DFT results

1. zircon-type ZrSiO₄, Zr vacancy, total spin moment of 1 μB in the -1 charge state and 0 μB in the -2 charge state: DD-r²SCAN (remark: one charge is never the lowest (negative U); such values missed their lab check) relaxation energy (charge -1, from the geometry of charge -2) 1.45 eV, Huang Rhys factor (charge -1, from the geometry of charge -2) 29, effective phonon energy (charge -1, along the -1/-2 configuration coordinate) 44 meV, relaxation energy (charge -2, from the geometry of charge -1) 1.63 eV, Huang Rhys factor (charge -2, from the geometry of charge -1) 28, effective phonon energy (charge -2, along the -1/-2 configuration coordinate) 53 meV
2. C [Fd-3m], Pt on C's site, net spin 3 μB at charge -1 and 2 μB at charge -2: r2SCAN (remark: one charge would lose its carrier to a band; such values missed their lab check) relaxation energy (charge -1, from the geometry of charge -2) 0.18 eV, Huang Rhys factor (charge -1, from the geometry of charge -2) 6.4, effective phonon energy (charge -1, along the -1/-2 configuration coordinate) 28 meV, relaxation energy (charge -2, from the geometry of charge -1) 0.14 eV, Huang Rhys factor (charge -2, from the geometry of charge -1) 5.0, effective phonon energy (charge -2, along the -1/-2 configuration coordinate) 27 meV
3. monoclinic HfO₂, O vacancy complexed with a W dopant on a Hf site, at the O site with 4 Hf neighbors (average distance 2.20 Å), spin moment 2 μB in the 0 charge state and 3 μB in the -1 charge state, with the -1 charge state in a metastable structure: DD-r²SCAN (remark: such values missed their lab check) relaxation energy (charge 0, from the geometry of charge -1) 0.86 eV, Huang Rhys factor (charge 0, from the geometry of charge -1) 26, effective phonon energy (charge 0, along the 0/-1 configuration coordinate) 26 meV, relaxation energy (charge -1, from the geometry of charge 0) 0.80 eV, Huang Rhys factor (charge -1, from the geometry of charge 0) 23, effective phonon energy (charge -1, along the 0/-1 configuration coordinate) 26 meV
4. bixbyite In₂O₃, interstitial N, total spin moment of 0 μB in the +3 charge state and 1 μB in the +2 charge state: DD-r²SCAN (remark: such values missed their lab check) relaxation energy (charge +3, from the geometry of charge +2) 1.47 eV, Huang Rhys factor (charge +3, from the geometry of charge +2) 47, effective phonon energy (charge +3, along the +3/+2 configuration coordinate) 28 meV, relaxation energy (charge +2, from the geometry of charge +3) 1.57 eV, Huang Rhys factor (charge +2, from the geometry of charge +3) 35, effective phonon energy (charge +2, along the +3/+2 configuration coordinate) 42 meV
5. alpha-quartz SiO₂, Sn dopant on a Si site complexed with a P dopant on a Si site, total magnetic moment 1 μB for q = 0 and 0 μB for q = -1, metastable configuration at q = 0: r2SCAN (remark: such values missed their lab check) relaxation energy (charge 0, from the geometry of charge -1) 1.58 eV, relaxation energy (charge -1, from the geometry of charge 0) 1.71 eV
6. 4H-SiC, interstitial H complexed with a C self-interstitial, total magnetic moment 1 μB for q = 0 and 0 μB for q = -1, metastable configuration at q = -1: DD-r²SCAN (remark: such values missed their lab check) relaxation energy (charge 0, from the geometry of charge -1) 0.36 eV, Huang Rhys factor (charge 0, from the geometry of charge -1) 4.2, effective phonon energy (charge 0, along the 0/-1 configuration coordinate) 79 meV, relaxation energy (charge -1, from the geometry of charge 0) 0.34 eV, Huang Rhys factor (charge -1, from the geometry of charge 0) 3.9, effective phonon energy (charge -1, along the 0/-1 configuration coordinate) 78 meV
7. HfZrO₄ [#7], interstitial N, total spin moment of 0 μB in the -1 charge state and 1 μB in the -2 charge state: r2SCAN (remark: one charge is never the lowest (negative U); such values missed their lab check) relaxation energy (charge -1, from the geometry of charge -2) 2.62 eV, Huang Rhys factor (charge -1, from the geometry of charge -2) 45, effective phonon energy (charge -1, along the -1/-2 configuration coordinate) 56 meV, effective phonon energy (charge -2, along the -1/-2 configuration coordinate) 42 meV
8. cubic GaAs, O dopant on an As site, total spin moment of 0 μB in the +1 charge state and 1 μB in the 0 charge state: DD-r²SCAN (remark: one charge is never the lowest (negative U); such values missed their lab check) relaxation energy (charge +1, from the geometry of charge 0) 0.45 eV, Huang Rhys factor (charge +1, from the geometry of charge 0) 32, effective phonon energy (charge +1, along the +1/0 configuration coordinate) 14 meV, relaxation energy (charge 0, from the geometry of charge +1) 0.32 eV, Huang Rhys factor (charge 0, from the geometry of charge +1) 22, effective phonon energy (charge 0, along the +1/0 configuration coordinate) 14 meV